First-principles data

Formula & Space group & Case & Theory & Remark & Result \\
\hline
rhombohedral Na$_{3}$SbTe$_{3}$ & R3m & - & MACE-MPA-0 (machine-learned potential) & doubtful: it relaxed to a cell whose proportions differ from the given one's by over 8%; without LO-TO splitting & highest optical phonon frequency at Γ 170 cm^-1 \\
cubic CrMn$_{2}$Ni & Fm-3m & +3.6% biaxial strain in the (001) plane & DFT-r2SCAN & - & electronic DOS in a window of about ±0.2 eV centered on the Fermi energy 0.453 states/eV per atom; mean carrier speed at the Fermi energy 2.091 10⁵ m/s; degree of spin polarisation around E$_{F}$ 72.66 %; maximum atom-resolved spin moment 3.917 μ_B; strain energy per atom 1.756 meV per atom; average in-plane stress (σ$_{xx}$ + σ$_{yy}$)/2 (tensile > 0) 1.680 GPa \\
monoclinic MoGaOBr$_{4}$ & C2 & - & PBEsol+DMFT & - & largest long-lived d-shell local moment in the paramagnetic state 0.891 μ_B; largest instantaneous d-shell moment m$_{inst}$ 1.763 μ_B \\
rhombohedral SrAu & R-3m & - & DFT-HSE06 & - & lowest zone-centre optic mode frequency (negative when imaginary) 39.18 cm^-1 \\
cubic TaFeAuAl & F-43m & - & mBEEF & not the ground state & atomic volume 15.0 Å^3/atom \\
orthorhombic NbTaAl & Imma & - & DFT-HSE06 & - & theoretical E$_{g}$ 0.00 eV \\
TiSeTe & F-43m & on the lattice of HfSeTe & DFT-r2SCAN & - & mean nearest-neighbour distance 2.677 Å; Ti-site bond length averaged over the 6 nearest neighbours 2.721 Å \\
tetragonal Fr$_{2}$MoOI$_{5}$ & I4mm & - & HISS & not the ground state & atomic volume 44.2 Å^3/atom \\
ZrPd2Zn & P63/mmc & - & DFT-PBEsol & - & electronic DOS in a window of about ±0.2 eV centered on the Fermi energy 0.537 states/eV per atom; VRH shear modulus G 48.43 GPa; Hill Young's modulus E$_{H}$ 131.9 GPa; c$_{11}$ 230.0 GPa; c$_{12}$ 134.4 GPa; c$_{13}$ 110.4 GPa \\
tetragonal TiRhAl$_{5}$ & P4/mmm & - & SCAN & - & theoretical E$_{g}$ 0.00 eV \\
trigonal Zr$_{3}$S$_{2}$Se$_{4}$ & P3m1 & - & DFT (LDA) & doubtful: the gap is so narrow that the bands may be inverted & average electron effective mass 0.49 m_e \\
tetragonal YAl$_{3}$N$_{4}$ & I-42m & - & DD-r2SCANH+SOC & - & theoretical E$_{g}$ 4.34 eV \\
rhombohedral Ti$_{3}$S$_{3}$Se$_{2}$Te & R3 & +3.6% uniaxial strain along [0001] & r2SCAN+D3(BJ) & - & unit-cell parameter a 6.054 Å; unit-cell edge length c 18.88 Å; mass density 4.367 g cm⁻³; mean nearest-neighbour distance 2.476 Å; distance from titanium to the closest atom in its first coordination shell 2.395 Å; first-shell Ti bond distance (max.) 2.778 Å \\
Zr3NbTi4Ge4 & Amm2 & - & PET-OMat-S (machine-learned potential) & - & atomic volume 17.7 Å^3/atom \\
TiTaGaAl & Pmmm & - & DFT-r2SCAN & - & heat of formation -0.37 eV/atom \\
LiAgLuBiTe4 & P2/m, no. 10 & - & HLE16 & - & theoretical E$_{g}$ 0.65 eV \\